Calculated properties

Compound & Symmetry & Case & Method & Remark & Result \\
\hline
Fe3RhPd2 & Cmmm & - & r2SCAN & - & density of states within about 0.2 eV of the Fermi energy 0.735 states/eV per atom; spin polarisation near the Fermi level -56.52 %; largest atomic spin magnetic moment 3.185 Bohr magnetons \\
Au2AgZn & P4/mmm & (110) surface, 10.4 Å film & PBEsol & doubtful & density of states within about 0.2 eV of the Fermi energy 0.236 states/eV per atom \\
Ta5Nb2Ni6 & R-3m & (10-11) surface, 12.5 Å film & HSE06 & - & density of states within about 0.2 eV of the Fermi energy 0.706 states/eV per atom \\
HfNb$_{2}$Si$_{2}$(1 0 1) & No. 127 & 10.8 Å film & r2SCAN & - & density of states within about 0.2 eV of the Fermi energy 0.515 states/eV per atom \\
SrCa$_{5}$Mg$_{4}$(1 1 0) & No. 123 & 11.1 Å film & vdW-DF3-opt1 & - & density of states within about 0.2 eV of the Fermi energy 1.131 states/eV per atom \\
WReO$_{6}$ & No. 38 & isolated sheet, 2 layers & LDA & - & density of states within about 0.2 eV of the Fermi energy 0.310 states/eV per atom \\
YbNi4As2 & P42/mnm & (001) surface, 9.2 Å film & PBEsol & - & density of states within about 0.2 eV of the Fermi energy 1.323 states/eV per atom \\
Ru$_{4}$Rh$_{5}$ & No. 139 & - & HSE06 & - & density of states within about 0.2 eV of the Fermi energy 0.714 states/eV per atom \\